DFT results

- Mo(110)-(2×1) with 0.5 ML of O in threefold hollow sites, surface Mo atom (bonded to 2 O and 10 Mo, and to Cl of the adsorbate; 1.1 Å below the adsorbate-free surface's top heavy atom) beside reacted HCl (split into Cl (on Mo) and H (on Mo)), surface coverage 0.89 nm⁻²: PBEsol ΔSCF on r2SCAN+rVV10 geometries (remark: other products may be lower) Mo 3d5/2 binding energy (referenced to the Fermi level, calibrated to one measured line) 228.30 eV, Mo 3d5/2 CLS relative to the substrate component 0.40 eV